First-principles data

barium aluminate [P63] | r2SCAN meta-GGA | magnetic moment: 0.00 μB/atom
YMg3Rh intermetallic [P21/m] | r2SCAN meta-GGA | magnetic moment: 0.00 μB/atom
weberite-type Ba2U2O7 | r2SCAN+U (remark: the magnetic order is undecided) | magnetic moment: 0.00 μB/atom
Ca3Mg2In intermetallic [P-3m1] | r2SCAN meta-GGA | magnetic moment: 0.00 μB/atom
defect chalcopyrite CdGa2Te4 [I-4] | r2SCAN meta-GGA | magnetic moment: 0.00 μB/atom
BiSb2Te4 [R-3m] | optB86b-vdW | magnetic moment: 0.00 μB/atom
calcium vanadium oxide CaVO2 [I41/amd] | r2SCAN meta-GGA | magnetic moment: 0.00 μB/atom
hexagonal antiperovskite Ba3SbN | rev-vdW-DF2 | magnetic moment: 0.00 μB/atom
Sc4BS3 [Cmmm] | r2SCAN meta-GGA | magnetic moment: 0.00 μB/atom
AuBe5-type ZrNi5 [F-43m] | r2SCAN meta-GGA | magnetic moment: 0.26 μB/atom
rubidium metaphosphate [Pna21] | HSE06+D3 | magnetic moment: 0.00 μB/atom
zinc manganese chloride ZnMnCl4 [R-3m] | r2SCAN+U+rVV10 | magnetic moment: 0.00 μB/atom
calcium manganese telluride CaMnTe2 [P-4m2] | r2SCAN meta-GGA | magnetic moment: 0.00 μB/atom
Tl2CdGeTe4 [I-42m] | r2SCAN+rVV10 | magnetic moment: 0.00 μB/atom
Sr2Ag12Al5 [R-3m] | r2SCAN meta-GGA | magnetic moment: 0.00 μB/atom
ScCoRu intermetallic [Imma] | r2SCAN meta-GGA (remark: the magnetic order is undecided) | magnetic moment: 0.00 μB/atom
gold antimonide AuSb [P63/mmc] | r2SCAN+rVV10 | magnetic moment: 0.00 μB/atom
SnV4O12 [P-1] | r2SCAN+rVV10 | magnetic moment: 0.00 μB/atom
RbB6 [Pm-3m] | r2SCAN meta-GGA | magnetic moment: 0.00 μB/atom
copper chromium fluoride CuCrF6 [R-3] | r2SCAN+U | magnetic moment: 0.12 μB/atom
actinium manganese oxide AcMnO3 [Pm-3m] | r2SCAN meta-GGA | magnetic moment: 0.80 μB/atom
lanthanum iridium selenide La4IrSe3 [Cmmm] | optB86b-vdW | magnetic moment: 0.00 μB/atom
Y3RuCu2 intermetallic [P-3m1] | r2SCAN meta-GGA | magnetic moment: 0.00 μB/atom
barium nickel oxide Ba3Ni2O6 [I4/mmm] | r2SCAN meta-GGA (remark: the magnetic order is undecided) | magnetic moment: 0.00 μB/atom
Na2HgSiO4 [I-42m] | r2SCAN meta-GGA | magnetic moment: 0.00 μB/atom
polar Dion–Jacobson phase CsNdNb2O7 | r2SCAN meta-GGA (remark: 4f moments left out) | magnetic moment: 0.00 μB/atom
NiVO4 [C2/c] | HSE06 hybrid DFT (remark: the magnetic order is undecided) | magnetic moment: 0.00 μB/atom
PbSnTeSe [R3m] | r2SCAN meta-GGA | magnetic moment: 0.00 μB/atom
MnCo5 intermetallic [P-3m1] | r2SCAN meta-GGA | magnetic moment: 2.14 μB/atom
Zr6CoBi2 intermetallic [P-62m] | r2SCAN meta-GGA | magnetic moment: 0.00 μB/atom
ScBO2Se [Cmc21] | r2SCAN+rVV10 | magnetic moment: 0.00 μB/atom
LaTeI [Pnma] | r2SCAN meta-GGA | magnetic moment: 0.00 μB/atom